We ran DFT-r2SCAN on a neutral iridium antisite on the tantalum site (IrTa) (14-fold site) in Ta8Ir [I4/mmm] (27-atom host supercell) and found that its density of states within about 0.4 eV of the Fermi energy is 0.807 states/eV per atom.
When La4YCu5 [P4/mmm] is calculated with vdW-DF-C09, the density of states within about 0.4 eV of the Fermi energy is 1.003 states/eV per atom.
We ran optB86b-vdW on a neutral phosphorus monovacancy (VP) (4-fold site) in Ca2ScPt7P3 [I-4m2] (26-atom host supercell) and found that its density of states within about 0.4 eV of the Fermi energy is 0.404 states/eV per atom.
When a substitutional rhenium dopant (RePd) in Pd [Fm-3m] (x_Re = 6.25%) is calculated with DFT-HSE06, the density of states within about 0.4 eV of the Fermi energy is 0.898 states/eV per atom.
When a neutral gallium monovacancy (VGa) (5-fold site) in La2Pt4Ga3Si [C222] (30-atom host supercell) is calculated with HSEsol, the density of states within about 0.4 eV of the Fermi energy is 0.404 states/eV per atom.
When MgMnHfSe4 [Imma] is calculated with DFT-PBEsol, the density of states within about 0.4 eV of the Fermi energy is 0.204 states/eV per atom and the maximum site-projected spin moment is 4.212 μ_B.
We ran HSEsol on neutral boron at an interstitial site (B_{i}) in Ba2PtInO6 [Fm-3m] (30-atom host supercell) and found that its density of states within about 0.4 eV of the Fermi energy is 0.000 states/eV per atom.
When HfMoSb [I4/mmm] is calculated with DFT-PBEsol, the density of states within about 0.4 eV of the Fermi energy is 0.406 states/eV per atom, the isotropic shear modulus μ (Hill approximation) is 40.36 GPa, the Hill Young's modulus EH is 107.9 GPa, the elastic constant C11 is 182.0 GPa, the elastic constant C12 is 30.47 GPa and the elastic constant C13 is 92.30 GPa.
We ran r²SCAN+SOC on a neutral indium antisite on the platinum site (InPt) in SrMg2PtIn [I4mm] (25-atom host supercell) and found that its density of states within about 0.4 eV of the Fermi energy is 0.503 states/eV per atom.
We ran DFT-r2SCAN on HfTi3Pt6Ni6 [Fmm2] (remark: doubtful: the average over energy may be far from the value at the Fermi level itself, and can even change the other way) and found that its density of states within about 0.4 eV of the Fermi energy is 0.488 states/eV per atom.
We ran SOGGA on neptunium-site zirconium (ZrNp) in NpAl2 [Fd-3m] (substitution level 1/8) and found that its density of states within about 0.4 eV of the Fermi energy is 1.770 states/eV per atom, its spin polarisation of the electronic states near the Fermi level is 66.21 %, its cell spin magnetic moment is 29.37 μ_B and its maximum site-projected spin moment is 3.812 μ_B.
We ran HISS on cobalt-site rhodium (RhCo) in Cr2Co [I4/mmm] (substitution level 1/9) and found that its density of states within about 0.4 eV of the Fermi energy is 0.406 states/eV per atom.
We ran DFT-r2SCAN on a neutral germanium antisite on the silicon site (GeSi) in Ta4C2SiGe [P-6m2] (32-atom host supercell) and found that its density of states within about 0.4 eV of the Fermi energy is 0.316 states/eV per atom.
When Sc4GaC2Bi [P-6m2] is calculated with r²SCAN+SOC, the density of states within about 0.4 eV of the Fermi energy is 0.328 states/eV per atom.
We ran GAM on iron-site vanadium in L12 Fe3Ga (substitution level 1/24) (remark: doubtful) and found that its density of states within about 0.4 eV of the Fermi energy is 0.645 states/eV per atom, its spin polarisation of the electronic states near the Fermi level is -38.42 %, its cell spin magnetic moment is 54.47 μ_B and its maximum site-projected spin moment is 2.577 μ_B.
When NiAs-type IrSn [P63/mmc] is calculated with DFT-HSE06, the density of states within about 0.4 eV of the Fermi energy is 0.297 states/eV per atom.
When Ru2RhCo2Al5 [P1] is calculated with DFT-r2SCAN, the density of states within about 0.4 eV of the Fermi energy is 0.406 states/eV per atom.
We ran r²SCAN+SOC on copper-site lithium (LiCu) in Pt3Cu2 [P-3m1] (substitution level 1/14) and found that its density of states within about 0.4 eV of the Fermi energy is 0.725 states/eV per atom.
When ZrPd6Zn [P4/mmm] is calculated with DFT (LDA), the density of states within about 0.4 eV of the Fermi energy is 0.658 states/eV per atom.
When SmNi2Ge2 [I4/mmm] is calculated with DFT-r2SCAN, the density of states within about 0.4 eV of the Fermi energy is 1.268 states/eV per atom, the spin polarisation of the electronic states near the Fermi level is 39.48 % and the maximum site-projected spin moment is 5.565 μ_B.
We ran revTPSS on neutral hydrogen at an interstitial site (H_{i}) in W3B [Cmcm] (24-atom host supercell) and found that its density of states within about 0.4 eV of the Fermi energy is 0.491 states/eV per atom.
When YPt2Ni3 [P6/mmm] is calculated with DFT-PBEsol, the density of states within about 0.4 eV of the Fermi energy is 1.051 states/eV per atom.
When vanadium-site magnesium (Mg_{V}) in A15 V3Ir (substitution level 1/24) is calculated with DFT-HSE06, the density of states within about 0.4 eV of the Fermi energy is 0.389 states/eV per atom.
We ran DFT-r2SCAN on a neutral copper monovacancy (VCu) in Sc3Cu4Si4 [C2/m] (33-atom host supercell) and found that its density of states within about 0.4 eV of the Fermi energy is 0.288 states/eV per atom.
We ran r²SCAN+rVV10 on a neutral hafnium antisite on the iron site (HfFe) in Hf3FeCo2 [P-3m1] (36-atom host supercell) and found that its density of states within about 0.4 eV of the Fermi energy is 0.520 states/eV per atom, its spin polarisation of the electronic states near the Fermi level is 40.65 %, its cell spin magnetic moment is 14.22 μ_B and its maximum site-projected spin moment is 1.342 μ_B.
When TiRh2Sn [I4/mmm] is calculated with DFT (LDA), the density of states within about 0.4 eV of the Fermi energy is 0.648 states/eV per atom.
We ran vdW-DF-C09 on a neutral La vacancy in La2Ir3NiP4 [P-4m2] (40-atom cell) and found that its density of states within about 0.4 eV of the Fermi energy is 0.528 states/eV per atom.
We ran r²SCAN+rVV10 on a neutral Al vacancy (next to 5 Al, 8 Fe and 1 Ta) in TaFe4Al3 [P4/mmm] (32-atom cell) and found that its density of states within about 0.4 eV of the Fermi energy is 0.701 states/eV per atom, its spin polarisation of the electronic states near the Fermi level is -26.37 % and its maximum site-projected spin moment is 2.702 μ_B.
We ran vdW-DF2 on Mg substituting for Al in Ta3AlC2 [P63/mmc] (25% Mg) and found that its density of states within about 0.4 eV of the Fermi energy is 0.300 states/eV per atom.
We ran GAM on a substitutional gallium dopant (GaAu) in Au [I4/mmm] (substitution level 1/36) and found that its density of states within about 0.4 eV of the Fermi energy is 0.275 states/eV per atom.
When iridium-site magnesium (MgIr) in A15 Ti3Ir [Pm-3n] (x_Mg = 25%) is calculated with vdW-DF-C09, the density of states within about 0.4 eV of the Fermi energy is 1.405 states/eV per atom.
We ran DFT-r2SCAN on a neutral scandium monovacancy (VSc) (16-fold site) in Sc3Ni7P4 [C2/m] (28-atom host supercell) and found that its density of states within about 0.4 eV of the Fermi energy is 0.579 states/eV per atom.